First-principles data

SrCaGa4 (Immm) by r²SCAN -> states at the Fermi level 0.39 per eV per atom
Zr2CoCuZn (P21/m) by r²SCAN -> states at the Fermi level 0.70 per eV per atom
Ni11In5 (P2/m) by r²SCAN -> states at the Fermi level 0.62 per eV per atom
ZrTiAs (I4/mmm) by r²SCAN -> states at the Fermi level 0.46 per eV per atom
Sc5ZrSb6 (C2/m) by r2SCAN+rVV10 -> states at the Fermi level 0.25 per eV per atom
Fe2Co3Ir2 (C2/m) by r²SCAN -> states at the Fermi level 0.80 per eV per atom
CuHfZrS4 (Imma) by r²SCAN -> states at the Fermi level 0.38 per eV per atom
ScTiAl2 (P4/mmm) by r²SCAN -> states at the Fermi level 0.78 per eV per atom
LaAg2Ga (Amm2) by r²SCAN -> states at the Fermi level 0.51 per eV per atom
Y8C3S (R-3m) by r2SCAN+rVV10 -> states at the Fermi level 0.54 per eV per atom
Ta5V5Ge6 (Amm2) by r²SCAN -> states at the Fermi level 0.49 per eV per atom
HfVSi (P4/nmm) by r²SCAN -> states at the Fermi level 0.39 per eV per atom